First-principles data

transition-state theory on rev-vdW-DF2//r2SCAN+rVV10 (no better than guessing on published processes) predicts that the initial uptake of Mo(CO)6 after the inhibitor bis(dimethylamino)dimethylsilane (100 Pa; a full layer wherever it stays) on bare W(110) vs. amorphous Si₃N₄ (4.3 nm⁻² NH₂, 4.3 nm⁻² NH) (precursor pressure at the surface 10 Pa) (remark: this method missed its lab check on sticking probabilities; first steps on ideal surfaces, not a film's selectivity; one patch of a glass that a learned potential made; the slab has a lower form; this approach missed its lab check on selectivity; uptake on W(110) is rough) has a log10 of the relative uptake rate on W(110) versus Si₃N₄ at 150 °C of 5.5, a log10 of the relative uptake rate on W(110) versus Si₃N₄ at 250 °C of 4.1 and a log10 of the relative uptake rate on W(110) versus Si₃N₄ at 350 °C of 3.2.